Calculated properties

formula & system & method & remark & result \\
\hline
amorphous SiO2 film surface with an areal OH density of 4.1/nm² & reaction O-[C3H9Si]* + ZrCp(NMe2)3 → O-Zr(C5H5)(NMe2)2* + [C3H9Si]NMe2 (ZrCp(NMe2)3 = (cyclopentadienyl)tris(dimethylamido)zirconium) at a full inhibitor layer of (dimethylamino)trimethylsilane (bound by SiMe3(NMe2) + H* → SiC3H9* + C2H7N; 2.8 per nm²), less one molecule per cell,, surface cell area 1.45 nm², p = 10 Pa & transition-state theory on r2SCAN+rVV10 & not checked against measurements; a higher saddle may lie on the way; a spectator ligand has slipped on or left its metal; from a constrained structure, not a true saddle; one patch of a glass that a learned potential made; the slab has a lower form; with estimated vibrations & log10 of the net rate per site in s⁻¹, ignoring competing reactions (150 °C) -27.7; log10 of the net rate per site in s⁻¹, ignoring competing reactions (250 °C) -23.1; log10 of the net rate per site in s⁻¹, ignoring competing reactions (350 °C) -19.9 \\
amorphous Si3N4 with 4.3 NH2 and 4.3 NH per nm² & Mo(C6H6)2 adsorbed on a full inhibitor layer of acetylacetone (enol) (bound by Hacac + NH2* → C5H7O2* + NH3; 3.4 per nm²), 1.16 nm² cell & transition-state theory on optB88-vdW//r2SCAN+rVV10 & not checked against measurements; a structure isn't fully relaxed; one patch of a glass that a learned potential made; the slab has a lower form; with estimated vibrations & Arrhenius activation energy of molecular desorption (250 °C) 0.65 eV; log10 of the rate constant of molecular desorption in s⁻¹ (150 °C) 8.6; log10 of the rate constant of molecular desorption in s⁻¹ (250 °C) 10.2; log10 of the rate constant of molecular desorption in s⁻¹ (350 °C) 11.1 \\
amorphous HfO2 film surface with an areal OH density of 6.7/nm² & reaction [C6H6N]* + Hf(OiPr)4 → OiPr* + [C6H6N]Hf(OiPr)3 (Hf(OiPr)4 = tetraisopropoxohafnium) at a full inhibitor layer of aniline (bound by aniline + OH* → C6H6N* + H2O; 4.2 per nm²), less one molecule per cell,, A = 1.19 nm² per cell & HSE06-D3(BJ)//r2SCAN+rVV10 & not checked against measurements; crowded by its periodic images; from a constrained structure, not a true saddle; one patch of a glass that a learned potential made & activation barrier (from the adsorbed state) 0.76 eV \\
bare Co(0001) & HfCl4 adsorbed on a full inhibitor layer of trimethoxy(propyl)silane (bound by Si(nPr)(OMe)3 → SiC6H15O3* + ½ H2; 1.4 per nm²), less one molecule per cell,, 1.47 nm² cell, gas at 10 Pa & transition-state theory on optB88-vdW//r2SCAN+rVV10 & not checked against measurements; the inhibitors move aside, over an unknown barrier; with estimated vibrations & log10 of the equilibrium fractional coverage by the intact molecule, ignoring reactions (250 °C) 0.0 \\
clean (110) surface of copper & reaction MoO2Cl2 → MoO2Cl* + Cl* at a full inhibitor layer of aniline (bound by aniline → C6H6N* + ½ H2; 3.7 per nm²), less one molecule per cell,, surface cell area 1.08 nm², p = 10 Pa & transition-state theory on optB88-vdW//r2SCAN+rVV10 & not checked against measurements; an upper limit; with estimated vibrations & log10 of the reaction probability per collision (400 °C) -0.1 \\
TiN (100), bare & MoCl5 adsorbed on a full inhibitor layer of diethyl sulfide (bound by Et2S → C2H5S* + C2H5*; 2.2 per nm²), A = 1.78 nm² per cell & r2SCAN+rVV10 & not checked against measurements & molecular adsorption energy (negative if bound) -3.63 eV \\
clean (110) surface of tungsten & reaction AlMe3 → C3H8Al* + H* (by C-H scission; AlMe3 = trimethylaluminium) at a full inhibitor layer of butanethiol (bound by BuSH → C4H9S* + ½ H2; 6.1 per nm²), less one molecule per cell,, A = 1.48 nm² per cell & rev-vdW-DF2//r2SCAN+rVV10 & not checked against measurements; other bonds change too; the inhibitors move aside, over an unknown barrier; the reference layer relaxed to a lower form & reaction energy (from the separated reactants to the adsorbed products) -1.21 eV \\
bare Ru(0001) & reaction [C5H14NSi]* + Ta(NtBu)(NMe2)3 → NMe2* + [C5H14NSi]Ta(NtBu)(NMe2)2* (Ta(NtBu)(NMe2)3 = (tert-butylimido)tris(dimethylamido)tantalum) at a full inhibitor layer of (dimethylamino)trimethylsilane (bound by SiMe3(NMe2) → SiC5H14N* + ½ H2; 1.9 per nm²), 1.57 nm² cell & optB88-vdW//r2SCAN+rVV10 & not checked against measurements; from a constrained structure, not a true saddle & activation barrier (from the adsorbed state) 3.04 eV \\